1. La₄YGa₅ [P4/mmm]: PET-MAD-S 1.6 (machine-learned potential) (remark: doubtful: it relaxed to a cell whose proportions differ from the given one's by over 8%) lowest optical phonon at the zone centre (negative if imaginary) 35.99 cm⁻¹
2. In₃PSb₂ [Cm]: MACE-MPA-0 (machine-learned potential) lowest optical phonon at the zone centre (negative if imaginary) 38.13 cm⁻¹
3. Sr₂Ir₂Sn [C2/c]: PET-OMAD-S (machine-learned potential) lowest optical phonon at the zone centre (negative if imaginary) 64.93 cm⁻¹
4. LaIrRhAs₂ [P4/nmm]: MACE-MPA-0 (machine-learned potential) lowest optical phonon at the zone centre (negative if imaginary) 51.01 cm⁻¹
5. Bi3TeSe3 [P21/m]: DFT-PBEsol lowest optical phonon at the zone centre (negative if imaginary) 18.90 cm⁻¹
6. TaMoS₄ [Pmma]: rVV10 lowest optical phonon at the zone centre (negative if imaginary) 22.04 cm⁻¹
7. K2YO6I [Fm-3m]: DFT-PBEsol lowest optical phonon at the zone centre (negative if imaginary) 95.17 cm⁻¹
8. Zr₂TiRuN₄ [P2₁/m]: DFT-PBEsol lowest optical phonon at the zone centre (negative if imaginary) 105.1 cm⁻¹
9. Sc₅GaTe₄ [I4/m]: DFT-PBEsol lowest optical phonon at the zone centre (negative if imaginary) 58.42 cm⁻¹
10. NaBGeO₄ [I4̄]: SevenNet-0 (machine-learned potential) lowest optical phonon at the zone centre (negative if imaginary) 148.0 cm⁻¹
11. Ag2SiTe3 [P21/c]: DFT-PBEsol lowest optical phonon at the zone centre (negative if imaginary) 28.40 cm⁻¹
12. Ti₂Cr₂CN₃ [R3̄m]: DFT-PBEsol lowest optical phonon at the zone centre (negative if imaginary) 108.0 cm⁻¹
13. Au₃In₅Sb [Imm2]: DFT-PBEsol lowest optical phonon at the zone centre (negative if imaginary) 40.19 cm⁻¹
14. Au₃Ag₄ [C2/m]: PET-OMat-S (machine-learned potential) lowest optical phonon at the zone centre (negative if imaginary) 20.36 cm⁻¹
15. Mg3IrCu [Cmcm]: DFT-PBEsol lowest optical phonon at the zone centre (negative if imaginary) 41.68 cm⁻¹
16. Sr₄YTe₅ [I4/m]: PET-OMAD-S (machine-learned potential) lowest optical phonon at the zone centre (negative if imaginary) 54.82 cm⁻¹
17. YSc₂Al [P4mm]: DFT-PBEsol lowest optical phonon at the zone centre (negative if imaginary) 121.4 cm⁻¹
18. MoIrAl [Imma]: DFT-PBEsol lowest optical phonon at the zone centre (negative if imaginary) -58.96 cm⁻¹
19. Zr₃Ru₂Si₄ [C2/m]: DFT-PBEsol lowest optical phonon at the zone centre (negative if imaginary) 123.5 cm⁻¹
20. ZrTiSi [P4/nmm]: PET-OMAD-S (machine-learned potential) lowest optical phonon at the zone centre (negative if imaginary) 135.2 cm⁻¹
21. Ti₂NbAl₃ [Cmmm]: DFT-PBEsol lowest optical phonon at the zone centre (negative if imaginary) 216.2 cm⁻¹
22. Pb2AuI7 [P-1]: DFT-PBEsol lowest optical phonon at the zone centre (negative if imaginary) 21.73 cm⁻¹
23. Hf₂Se₃ [P2₁/m]: DFT-PBEsol lowest optical phonon at the zone centre (negative if imaginary) 59.46 cm⁻¹
24. BaCuMnSe₃ [Cmcm]: DFT-PBEsol lowest optical phonon at the zone centre (negative if imaginary) 24.85 cm⁻¹
25. Ba₄AuAg₂ [C2/m]: PET-OMAD-S (machine-learned potential) lowest optical phonon at the zone centre (negative if imaginary) 43.59 cm⁻¹
26. Ag₂In₂GeO₆ [C2/m]: SevenNet-0 (machine-learned potential) lowest optical phonon at the zone centre (negative if imaginary) 46.62 cm⁻¹
27. Sb₂Te₃ [Fdd2]: DFT (LDA) lowest optical phonon at the zone centre (negative if imaginary) 40.73 cm⁻¹
28. RuNiSi [Pnma]: DFT-PBEsol lowest optical phonon at the zone centre (negative if imaginary) 122.1 cm⁻¹
29. Sn₃S₄Se₂ [R3]: MACE-MPA-0+D3(BJ) (machine-learned potential) lowest optical phonon at the zone centre (negative if imaginary) 68.76 cm⁻¹
30. TaRu₂In [P4/mmm]: DFT-PBEsol lowest optical phonon at the zone centre (negative if imaginary) 107.2 cm⁻¹
31. Pd8Sn [I4/mmm]: DFT-PBEsol lowest optical phonon at the zone centre (negative if imaginary) 116.5 cm⁻¹
32. HfZr₅In₆ [Immm]: MACE-MPA-0 (machine-learned potential) lowest optical phonon at the zone centre (negative if imaginary) 70.93 cm⁻¹